1. SnZnTe2 (R3m), Hg substituting for Zn, 1 in 7: r2SCAN+D3(BJ) lattice constant a 4.287 Å, lattice constant c 25.16 Å, mean distance from the doped site to its 4 nearest neighbours 2.785 Å, change in volume per atom 1.364 %
2. Si3C (#166), P_C, 1/8 substitution: r2SCAN lattice constant a 3.489 Å, lattice constant c 35.03 Å, mean distance from the doped site to its 4 nearest neighbours 2.331 Å, change in volume per atom 3.878 %
3. MnBi2Se4 (#2): PBEsol (remark: not the ground state) lattice constant a 4.022 Å, lattice constant b 6.833 Å, lattice constant c 13.73 Å
4. Co3NiSi8 (#47), Fe_Co (site 2 of 2), 1/6 substitution: LDA lattice constant a 3.737 Å, lattice constant b 5.310 Å, lattice constant c 7.500 Å, mean distance from the doped site to its 8 nearest neighbours 2.282 Å, change in volume per atom 0.215 %